DFT results

crystal; symmetry; case; functional; remark; result
Sc2CoRuC4; P-4m2; -; TASK; -; mean density of states in a window of roughly ±0.4 eV centred on EF 0.470 states/eV per atom
Sc8C3Se4O; R-3m, rhombohedral; neutral interstitial H atom, 32-atom cell; mBEEF; -; mean density of states in a window of roughly ±0.4 eV centred on EF 0.302 states/eV per atom
Ca3Au9Sn2; C2/m, monoclinic; -; DFT-HSE06; -; mean density of states in a window of roughly ±0.4 eV centred on EF 0.319 states/eV per atom
SrNiGe2; P2/m, monoclinic; neutral Ge vacancy (site 3 of 3), 32-atom cell; DFT-PBEsol; -; mean density of states in a window of roughly ±0.4 eV centred on EF 0.525 states/eV per atom
monoclinic Pt3Si; -; Bi at the Si position, 1 in 8; DFT-HSE06; -; mean density of states in a window of roughly ±0.4 eV centred on EF 0.216 states/eV per atom
Sc8Te3Se; Amm2, orthorhombic; -; DFT-HSE06; -; "mean density of states in a window of roughly ±0.4 eV centred on EF 0.662 states/eV per atom; enthalpy of mixing ΔH_mix from the I4/mmm end members Sc2Te and Sc2Se 13.70 meV per atom"
PdAu3; Pmm2; neutral Au vacancy (site 3 of 3), 32-atom cell; DFT-PBEsol; -; mean density of states in a window of roughly ±0.4 eV centred on EF 0.406 states/eV per atom
VMnIrNi; Pmmm; neutral Ni vacancy, 32-atom cell; DFT-r2SCAN; doubtful; "mean density of states in a window of roughly ±0.4 eV centred on EF 0.766 states/eV per atom; spin polarisation in the vicinity of the Fermi level -39.58 %; total spin moment ms of the cell 19.5 Bohr magnetons; largest atomic spin magnetic moment 3.468 Bohr magnetons"
fluorite-type PtSn2; -; Ga at the Pt position, 1 in 8; vdW-DF2; doubtful; mean density of states in a window of roughly ±0.4 eV centred on EF 0.468 states/eV per atom
La7Bi2SbN2; I4/mmm, tetragonal; neutral La vacancy (site 3 of 3), 24-atom cell; DFT-r2SCAN; -; mean density of states in a window of roughly ±0.4 eV centred on EF 0.701 states/eV per atom
IrRh3Cu3; P6_3/m, hexagonal; neutral Cu vacancy, 28-atom cell; DFT-PBEsol; -; mean density of states in a window of roughly ±0.4 eV centred on EF 1.067 states/eV per atom
Hf5Ge3; P6_3/mcm, hexagonal; -; DFT-PBEsol; -; mean density of states in a window of roughly ±0.4 eV centred on EF 0.497 states/eV per atom